| formula | symmetry | functional | result |
|---|---|---|---|
| CaBeNH | P3m1 | PBEsol | lowest optical-branch frequency at the BZ center (negative for an imaginary mode) 303.1 cm⁻¹; orientationally averaged electronic relative permittivity ε<sub>r</sub>,∞ 6.014; isotropically averaged refractive index n(λ → ∞) 2.452; extraordinary minus ordinary refractive index 0.195 |
| AuInF<sub>5</sub> | #85 | rVV10 | lowest optical-branch frequency at the BZ center (negative for an imaginary mode) -36.88 cm⁻¹ |